DFT results

With r2SCAN+rVV10, we obtain for trigonal ordered GeS0.5Se1.5 (space group P-3m1) (remark: without LO-TO splitting) a top zone-centre optical mode of 334 1/cm. Calculations on O1-NiO2 (+1.6% axial strain along [1-100] at fixed cross-section) with vdW-DF2 (remark: doubtful: it relaxed to a cell whose proportions differ from the given one's by over 8%; without LO-TO splitting) yield a top zone-centre optical mode of 585 1/cm. Calculations on CaSc2ZrO6 (space group R3) (+2.4% shear strain between [11-20] and [0001]) with r2SCAN (remark: without LO-TO splitting) yield a top zone-centre optical mode of 661 1/cm. With r2SCAN, we obtain for orthorhombic CoW2 (space group Fmmm) (remark: without LO-TO splitting) a top zone-centre optical mode of 242 1/cm.